DFT results

| Compound | Case | Functional | Remark | Equilibrium charge state over the entire bandgap of amorphous InGaZn₄O₇ [e] |
|---|---|---|---|---|
| C interstitial near the amorphous HfO₂/amorphous InGaZn₄O₇ interface | 0.4 Å into amorphous HfO₂ from interface 2, bonded to 3 O at charge +4 and to 2 O + 1 Zn at charge +2 | HISS | one site in one model; shallow levels aren't counted; its depth differs with its charge | 4 |